We ran DFT (r2SCAN) on CSc₄ [P3̄m1, no. 164] and found that its electronic density of states at the Fermi level N(E_F) is 0.59 per eV per atom.
When VRu2Ir [P1] is calculated with DFT (r2SCAN), the cell volume per atom is 13.6 Å3/atom.
We ran DFT (r2SCAN) on FeGeMn₂ [F4̄3m, no. 216] and found that its abs. cross section per particle volume (small sphere in water, 400–700 nm) is 12 μm²/μm³ and its abs. cross section per particle volume (small sphere in water, 700–1350 nm) is 4.7 μm²/μm³.
When AuCRhY₂ [P4/mmm, no. 123] is calculated with DFT (r2SCAN), the bare intraband plasma frequency ħω_p is 4.13 eV, the unscreened plasma energy (minimum over polarisation directions) is 4.01 eV, the first (lowest) plasmon energy is 13.25 eV, the total solar absorptance of an opaque surface is 46 %, the visible transmittance T_vis at a film thickness of 10 nm is 29 % and the energy width ΔE of the hyperbolic window is 0.00 eV.